Crystal  Symmetry  System  Method  Result
GeSiO₄ (010) surface  P2₁/c  4.4 Å film  PBE0+D3(BJ)  E_vac − E_VBM 10.34 eV
ZrTiVN3  P3m1  -  PET-OMat-S (machine-learned potential)  shear modulus (VRH average) 126.8 GPa; Young's modulus (Voigt–Reuss–Hill average) 324.3 GPa; stiffness matrix element C11 383.8 GPa; stiffness matrix element C12 137.2 GPa; stiffness matrix element C13 194.4 GPa; stiffness matrix element C33 388.8 GPa
NiAs-type SnCu  -  Co substitutional on Cu, 1 in 16  DFT (PBEsol)  a 4.085 Å; lattice constant c 5.007 Å; ⟨d⟩ from the doped site to its 8 NNs 2.570 Å; per-atom volume change ΔV/V0 -1.324 %
KNa3In4Te8  P422  -  DFT (PBEsol)  direction-averaged hole mass mh (harmonic mean) 0.480 m_e; ΔE_mix vs. I4/mcm KInTe₂ and I4/mcm NaInTe₂ 2.706 meV atom⁻¹
3R-NbS₂  R3m  Cl substitutional on S (site 1 of 2), 12.5% Cl  rev-vdW-DF2  near-Fermi-level density of states (DOS, window half-width ≈ 0.4 eV) 0.522 states/eV per atom
InGa₃Al₂P₆  P1  -  GFN1-xTB (tight binding)  B0 71 GPa
MgPbSn2O6  R3  N substituting for O (3-fold site), 1 in 18  r²SCAN+rVV10  theoretical widest band gap in the vicinity of the Fermi level 1.267 eV; theoretical highest occupied to lowest unoccupied eigenvalue gap 0.500 eV
SnSi₂Ge₃ (112̄0) surface  P3m1  6.1 Å film, hydrogen-capped  DFT (PBEsol)  electron affinity χ 3.29 eV